Calculated properties

We ran r2SCAN on YbPdIn2 (Cmcm) and found that its Bader volume averaged over Yb sites is 17.7 Å3, its Bader volume averaged over Pd sites is 23.2 Å3 and its Bader volume averaged over In sites is 24.1 Å3.
When Ca2Ni4PtAs3 (P-4m2) is calculated with r2SCAN, the Bader volume averaged over Ca sites is 12.8 Å3, the Bader volume averaged over Ni sites is 13.6 Å3, the Bader volume averaged over Pt sites is 21.3 Å3 and the Bader volume averaged over As sites is 20.1 Å3.
When Hf3Ni4Si2 (P-62m) is calculated with r2SCAN, the Bader volume averaged over Hf sites is 13.2 Å3, the Bader volume averaged over Ni sites is 13.6 Å3 and the Bader volume averaged over Si sites is 17.5 Å3.
We ran r2SCAN+rVV10 on IrBr3Cl (Cc) and found that its Bader volume averaged over Ir sites is 15.5 Å3, its Bader volume averaged over Br sites is 28.8 Å3 and its Bader volume averaged over Cl sites is 28.2 Å3.
When ZrSn2O6 (P-31m) is calculated with r2SCAN, the Bader volume averaged over Zr sites is 10.4 Å3, the Bader volume averaged over Sn sites is 9.8 Å3 and the Bader volume averaged over O sites is 13.3 Å3.
When Rb2BeSnTe4 (Fddd) is calculated with r2SCAN+rVV10, the Bader volume averaged over Rb sites is 32.1 Å3, the Bader volume averaged over Be sites is 3.5 Å3, the Bader volume averaged over Sn sites is 24.7 Å3 and the Bader volume averaged over Te sites is 52.2 Å3.
We ran r2SCAN on KCu2AsS3 (P-1) and found that its Bader volume averaged over K sites is 21.4 Å3, its Bader volume averaged over Cu sites is 13.7 Å3, its Bader volume averaged over As sites is 17.4 Å3 and its Bader volume averaged over S sites is 26.0 Å3.
We ran r2SCAN on Sc3MoN4 (P2/c) and found that its Bader volume averaged over Sc sites is 8.4 Å3, its Bader volume averaged over Mo sites is 12.0 Å3 and its Bader volume averaged over N sites is 12.5 Å3.